When ordered LaTa<sub>0.5</sub>Nb<sub>0.5</sub>O<sub>4</sub> [P2, monoclinic] (on the lattice of Lu2TaNbO8) is calculated with LAK, the hole effective mass m<sub>h</sub>* harmonically averaged over directions is 1.198 mₑ.